First-principles data

## ordered Mg$_{0.625}$Cd$_{0.375}$S (P$\bar{4}$), copper dopant on a cadmium site (site 1 of 2), 1 of 6 replaced
AK13 results
total spin moment per cell: 0.996 μB
highest spin moment of any atom: 0.493 μB

## Tl2SeBr6 (I4/m), neutral Se-on-Br antisite (site 1 of 2), 36-atom cell
WC results
total spin moment per cell: 1 μB
highest spin moment of any atom: 0.601 μB

## ordered Mg$_{0.5}$Zn$_{0.5}$O (P$\bar{4}$2$_{1}$m), neutral vacancy on the magnesium sublattice (site 2 of 2), simulation box of 32 atoms
DFT (PBEsol) results
total spin moment per cell: 1.983 μB
highest spin moment of any atom: 0.382 μB

## chalcopyrite AgInS2 (I-42d), Lu substituting for Ag, 25% Lu
DFT (PBEsol) results
remark: doubtful
total spin moment per cell: 0.291 μB
highest spin moment of any atom: 0.071 μB

## GaSe (P-6m2), Au substituting for Se (site 2 of 2), 1 in 16
DFT (r2SCAN) results
remark: doubtful: the moment doesn't fit the electron count, so bands are partly filled on this k-mesh
total spin moment per cell: 0.778 μB
highest spin moment of any atom: 0.090 μB

## Ba5Nb4O15 (P-3m1), Co substituting for Nb (3-fold site), 1 in 4
PBEsol+U results
total spin moment per cell: 3.998 μB
highest spin moment of any atom: 2.785 μB

## YSc4InN6 (Pm), C substituting for N (next to 1 In, 3 Sc and 2 Y), 1 in 12
HSE12s results
remark: doubtful
total spin moment per cell: 0.000 μB
highest spin moment of any atom: 0.000 μB

## cubic perovskite KTaO$_{3}$, zinc dopant on a tantalum site, 1 of 8 replaced
LDA+U results
total spin moment per cell: 2.917 μB
highest spin moment of any atom: 0.260 μB